Simulation summary

crystal  symmetry  case  theory  remark  result
fluorinated wurtzite ZnO(10-10), with 11.9 F per nm²  -  surface O atom (bonded to 2 Zn, and to Ta of the adsorbate; 1.4 Å below the adsorbate-free surface's top heavy atom) beside reacted TaCl5 (split into Cl4Ta (on F, O and Zn) and Cl (on Zn)), coverage 0.75 per nm²  r2SCAN on r2SCAN+rVV10 geometries  the surface is metastable, as it has a lower form; other products may be lower  initial-state Bader charge of O (no core hole) -1.15 e; net Bader charge of the core-ionized oxygen atom, core-hole charge included -0.74 e
m-hafnium oxide  -  Sn substituting for Hf complexed with S substituting for O, defect charge +2, O site with CN = 3, host d(O–Hf) = 2.04–2.14 Å  r2SCAN meta-GGA  -  Bader charge of one O atom 3.0 Å from the defect center -1.18 e; Bader charge of one O atom 3.2 Å from the defect center -1.30 e; Bader charge of one O atom 3.3 Å from the defect center -1.35 e; Bader charge of one O atom 3.7 Å from the defect center -1.33 e; mean Bader charge per atom for 2 O atoms lying 3.8 Å from the defect center -1.33 e; Bader charge of one Hf atom 3.9 Å from the defect center 2.62 e
monoclinic ZrO2  P21/c  Se on O's site, charge +2, on the O site with 3 Zr at 2.05 to 2.16 Å  r2SCAN meta-GGA  -  Bader charge of one O atom 2.7 Å from the defect center (higher value of the 2 types at that distance) -1.31 e; mean Bader charge per atom for 2 O atoms lying 2.8 Å from the defect center -1.33 e; Bader charge of one O atom 2.9 Å from the defect center -1.35 e; Bader charge of one Zr atom 3.2 Å from the defect center 2.62 e; mean Bader charge per atom for 2 O atoms lying 3.3 Å from the defect center -1.33 e; Bader charge of one O atom 3.5 Å from the defect center -1.29 e
hydroxylated hexagonal La2O3(0001), with 10.0 OH per nm²  -  surface O atom (bonded to H and 3 La; 0.2 Å below the adsorbate-free surface's top heavy atom) beside reacted SiHCl3 (split into Cl2HSi (on O) and Cl (on La)), coverage 0.83 per nm²  r2SCAN on r2SCAN+rVV10 geometries  one of several forms of this termination; the surface is metastable, as it has a lower form; other products may be lower; a little less sure, as it converged slowly  net Bader charge of the core-ionized oxygen atom, core-hole charge included -0.88 e
bare TiO2 anatase (101) surface  -  O atom (bonded to H and O, and to Ti of the surface; donating an H bond to O) of intact adsorbed H2O2, adsorbate coverage of 0.86 per nm²  r2SCAN on r2SCAN+rVV10 geometries  -  initial-state Bader charge of O (no core hole) -0.70 e
hydroxylated α-Al2O3(0001) surface with 5.1 terminal and 5.1 bridging OH groups per nm²  -  surface O atom (bonded to 2 H and Al; donating an H bond to O; 0.3 Å below the adsorbate-free surface's top heavy atom) beside intact adsorbed acetic acid, adsorbate coverage of 0.73 per nm²  r2SCAN on r2SCAN+rVV10 geometries  a bond of the surface opens  initial-state Bader charge of O (no core hole) -1.36 e; net Bader charge of the core-ionized oxygen atom, core-hole charge included -0.86 e
rhombohedral perovskite lanthanum aluminate  -  Cu substituting for Al, charge -2, atom: O with 1 Al at 1.80 Å, 1 Cu at 2.08 Å and 4 La at 2.40 to 2.88 Å, 2.1 Å from the defect  r2SCAN meta-GGA  -  ground-state partial charge on oxygen from Bader analysis -1.47 e; defect-induced change in the Bader charge on oxygen 0.09 e
ordered Hf0.5Zr0.5O2  Pc  La substituting for Hf complexed with Ga substituting for Hf, polar orthorhombic phase, Hf and Zr in alternate (001) planes, charge -2, atom: O with 1 Ga at 1.91 Å, 1 Zr at 2.04 Å and 1 La at 2.30 Å, 1.9 Å from the defect  r2SCAN meta-GGA  -  ground-state partial charge on oxygen from Bader analysis -1.31 e; defect-induced change in the Bader charge on oxygen 0.02 e
hydroxylated bixbyite Y2O3(111), with 3.1 bridging OH per nm²  -  surface O atom (bonded to 3 Y, and to In of the adsorbate; 0.2 Å below the adsorbate-free surface's top heavy atom; one of 2 alike) beside the adsorbed product of the step O-H* + InMe3 → O-InMe2* + CH4, coverage 0.52 per nm²  r2SCAN on r2SCAN+rVV10 geometries  the product may have lower forms  initial-state Bader charge of O (no core hole) -1.42 e; net Bader charge of the core-ionized oxygen atom, core-hole charge included -0.85 e; full span of initial-state O 1s XPS shifts within the set of like atoms (highest − lowest) 0.07 eV
α-cristobalite SiO2(101) with 4.9 single silanols per nm²  -  O atom (in C3H9O5Si; bonded to O and C) of the adsorbed product of the step O-SiMe(OMe)2* + O3 → O-Si(OMe)2(OOOMe)* (earlier: SiMe(OMe)3 binds at O-H and loses OMe as MeOH), coverage 0.61 per nm²  r2SCAN on r2SCAN+rVV10 geometries  the product may have lower forms  initial-state Bader charge of O (no core hole) -0.50 e